Computed values

* ZrSe2S (P21/m): HSE06 calculated layer band gap 1.47 eV